Computed values

| compound | symmetry | case | functional | remark | maximum zone-center phonon frequency (no LO-TO splitting) [cm^-1] |
|---|---|---|---|---|---|
| ScNi$_2$Al$_5$ intermetallic | #71 | - | MACE-MPA-0 (machine-learned potential) | without LO-TO splitting | 418 |
| C$_8$H$_8$Br$_4$ | #14 | at a pressure of 1 GPa | HSE06+D3(BJ) | without LO-TO splitting | 3160 |
| Ni$_3$As$_2$Te$_2$ | #12 | - | PET-OMat-S (machine-learned potential) | without LO-TO splitting | 230 |
| ZnGaAlSe$_2$TeS | #1 | - | PET-OMAD-S+D3(BJ) (machine-learned potential) | without LO-TO splitting | 431 |
| Li$_7$Cu intermetallic | #12 | - | GGA-PBEsol | without LO-TO splitting | 370 |
| In$_2$Al$_4$N$_3$As$_3$ | #8 | - | PET-OMAD-S (machine-learned potential) | without LO-TO splitting | 649 |
| rubidium chloride (RbCl$_3$) | #166 | - | r²SCAN | without LO-TO splitting | 271 |
| Pd$_5$Bi intermetallic | #67 | - | MACE-MPA-0 (machine-learned potential) | without LO-TO splitting | 183 |
| Sr2CoAl2O6 | C2/m | - | PET-OMat-S (machine-learned potential) | without LO-TO splitting | 903 |
| Cs2MoI6 | P-3m1 | - | GGA-PBEsol | without LO-TO splitting | 184 |
| Zr2Co2Cu | Immm | - | EAM (force field) | doubtful: it relaxed to a cell whose proportions differ from the given one's by over 8%; without LO-TO splitting | 316 |
| cesium rubidium copper arsenide (CsRbCu$_4$As$_2$) | #25 | - | MACE-MPA-0 (machine-learned potential) | without LO-TO splitting | 231 |
| cobalt silver antimonide (Co$_2$AgSb$_4$) | #166 | - | HSE | without LO-TO splitting | 226 |
| Hf$_3$Ru$_4$Zn intermetallic | #166 | - | GGA-PBEsol | without LO-TO splitting | 204 |
| potassium indium arsenide (KInAs) | #12 | - | GGA-PBEsol | without LO-TO splitting | 191 |
| MoPd$_7$ intermetallic | #139 | - | PET-MAD-S 1.6 (machine-learned potential) | without LO-TO splitting | 219 |